Simulation summary

With PBEsol ΔSCF on r2SCAN+rVV10 geometries, we obtain for a C atom (bonded to 2 H, O and C; one of 5 alike) of intact adsorbed Ta(OEt)5 on OH-terminated α-cristobalite SiO2(101) bearing 4.9 single Si–OH groups per square nanometer (coverage 0.61 per nm²) (remark: not checked against measurements) a core-level C 1s binding-energy shift (relative to C bonded to 2 H, O and C in gaseous Ta(OEt)5) of -0.36 eV.